formula, functional, shortest nearest-neighbour distance across the interface [Å], interfacial dipole energy [eV]
I4/mmm VNi3(001) on P4/nmm NaMgAs(001), r2SCAN+rVV10, 2.48, 2.97
SrNb₄O₆(001)/disilicon dinitride oxide (010) interface, r2SCAN+rVV10, 1.63, -1.89
Im-3m Fe(100) on Cmcm Sr3Sn2O7(100), r2SCAN+rVV10, 2.02, 2.55
copper(111)/NaTlO₂(10-14) interface, r2SCAN+rVV10, 1.88, 1.03